First-principles data

r2SCAN+rVV10 predicts that trigonal SrHgNpBr₆ in P312 has a mean Sr Bader volume of 20.0 Å3, a mean Hg Bader volume of 41.7 Å3, a mean Np Bader volume of 19.8 Å3 and a mean Br Bader volume of 42.6 Å3. r2SCAN+rVV10 predicts that monoclinic Cs₂SnAsH in P2₁/m has a valence-band separation E_v1 − E_v2 of 0.38 eV.